DFT results

- bare Co(0001), C atom (bonded to H, 2 C and Pt) of intact adsorbed Pt(MeCp)Me3, coverage 1.19 per nm²: r2SCAN ΔSCF on r2SCAN+rVV10 geometries (remark: its lab check passed, but had no case like this; at best metastable, as a reacted form is lower) BE(C 1s) relative to the Fermi edge with single-line experimental calibration 284.85 eV
- (0001) face of GaN with three quarters of its outermost gallium atoms bound to OH and the remainder to H2O, C atom (in C2H6In; bonded to 3 H and In; one of 2 alike) of the adsorbed product of the step O-H* + InMe3 → O-InMe2* + CH4, adsorption density 0.95 nm⁻²: HSE06 ΔSCF on r2SCAN+rVV10 geometries (remark: its lab check passed, but had no case like this; the slab has an unscreened polarization field; the surface is metastable, as it has a lower form; the slab's own field lowers the top's lines by roughly 0.2 eV against the substrate's; the product may have lower forms) BE(C 1s) relative to E_vac of the surface prior to adsorption (single-line experimental calibration) 288.64 eV
- bare Si0.5Ge0.5(100) slab with surface dimers buckled in a p(2 × 2) pattern, C atom (bonded to 3 H and C; one of 2 alike) of intact adsorbed ZnEt2, adsorption density 0.82 nm⁻²: r2SCAN ΔSCF on r2SCAN+rVV10 geometries (remark: its lab check passed, but had no case like this; one random arrangement of the alloy; at best metastable, as a reacted form is lower) BE(C 1s) relative to E_vac of the surface prior to adsorption (single-line experimental calibration) 288.95 eV
- clean (001) face of HfO2 in the monoclinic phase, C atom (in C2H5; bonded to 2 H and C, and to Hf of the surface) of reacted AlEt3 (split into C4H10Al (on Hf and O) and C2H5 (on Hf)), adsorption density 0.95 nm⁻²: PBEsol ΔSCF on r2SCAN+rVV10 geometries (remark: its lab check passed, but had no case like this; the surface is metastable, as it has a lower form; other products may be lower) BE(C 1s) relative to E_vac of the surface prior to adsorption (single-line experimental calibration) 288.59 eV
- clean β-Ga2O3(010) surface, C atom (bonded to 3 H and Si; one of 3 alike) of intact adsorbed SiMe3Cl, adsorption density 0.73 nm⁻²: PBEsol ΔSCF on r2SCAN+rVV10 geometries (remark: its lab check passed, but had no case like this; the surface is metastable, as it has a lower form; at best metastable, as a reacted form is lower) BE(C 1s) relative to E_vac of the surface prior to adsorption (single-line experimental calibration) 290.83 eV
- bare β-Si3N4(10-10), C atom (bonded to 2 C and N) of intact adsorbed aniline, coverage 0.76 per nm²: HSE06 ΔSCF on r2SCAN+rVV10 geometries (remark: its lab check passed, but had no case like this; at best metastable, as a reacted form is lower; a bond of the surface opens; less sure, as electrons probably drifted into a level that the hole pulls down) BE(C 1s) relative to E_vac of the surface prior to adsorption (single-line experimental calibration) 293.12 eV
- hydroxylated α-Al2O3 (0001) facet with bridge-bonded OH at a surface concentration of 15.3/nm², C atom (in a molecule with no bond to the surface; bonded to 2 H, N and C) of intact adsorbed BuNH2, adsorption density 0.73 nm⁻²: PBEsol ΔSCF on r2SCAN+rVV10 geometries BE(C 1s) relative to E_vac of the surface prior to adsorption (single-line experimental calibration) 290.37 eV
- hydroxylated (0001) surface of hexagonal La2O3 with 10.0 OH groups per nm², C atom (in C7H11NZr; bonded to H, 2 C and Zr; one of 5 alike) of the adsorbed product of the step O-H* + O-Zr(C5H5)(NMe2)2* → (O)2Zr(C5H5)(NMe2)* + HNMe2 (earlier: ZrCp(NMe2)3 binds at O-H and loses NMe2 as HNMe2), adsorption density 0.83 nm⁻²: HSE06 ΔSCF on r2SCAN+rVV10 geometries (remark: its lab check passed, but had no case like this; one of several forms of this termination; the surface is metastable, as it has a lower form; the product may have lower forms; a little less sure, as it converged slowly) BE(C 1s) relative to E_vac of the surface prior to adsorption (single-line experimental calibration) 288.28 eV
- OH-terminated amorphous Ta2O5 (4.7 OH nm⁻²), C atom (in C4H12N2Ti; bonded to 3 H and N; one of 4 alike) of the adsorbed product of the step O-H* + O-Ti(NMe2)3* → (O)2Ti(NMe2)2* + HNMe2 (earlier: Ti(NMe2)4 binds at O-H and loses NMe2 as HNMe2), adsorption density 0.79 nm⁻²: PBEsol ΔSCF on r2SCAN+rVV10 geometries (remark: its lab check passed, but had no case like this; one small patch, and a learned potential made the glass; the surface is metastable, as it has a lower form; the product may have lower forms) BE(C 1s) relative to E_vac of the surface prior to adsorption (single-line experimental calibration) 289.94 eV
- uncovered (110) face of tungsten, C atom (bonded to H, O and 2 C) of intact adsorbed AlMe2(OiPr), adsorption density 0.88 nm⁻²: PBEsol ΔSCF on r2SCAN+rVV10 geometries (remark: its lab check passed, but had no case like this; at best metastable, as a reacted form is lower) BE(C 1s) relative to the Fermi edge with single-line experimental calibration 286.25 eV
- hydroxylated monoclinic ZrO2(-111), with 4.5 bridging OH per nm², C atom (bonded to 3 H and C; C-C 1.52 Å) of intact adsorbed GaEt3, coverage 0.75 per nm²: HSE06 ΔSCF on r2SCAN+rVV10 geometries (remark: its lab check passed, but had no case like this; a bond of the surface opens) BE(C 1s) relative to E_vac of the surface prior to adsorption (single-line experimental calibration) 289.40 eV
- (0001) face of wurtzite-structure ZnO after hydroxylation, carrying 5.6 OH bridges per nm², C atom (in C8H21N2Sn; bonded to 3 C and Sn) of the adsorbed product of the step O-H* + Sn(tBu)(NMe2)3 → O-Sn(tBu)(NMe2)2* + HNMe2, adsorption density 0.92 nm⁻²: PBEsol ΔSCF on r2SCAN+rVV10 geometries (remark: its lab check passed, but had no case like this; the slab has an unscreened polarization field; the slab's own field lowers the top's lines by roughly 0.2 eV against the substrate's; the product may have lower forms) BE(C 1s) relative to E_vac of the surface prior to adsorption (single-line experimental calibration) 288.09 eV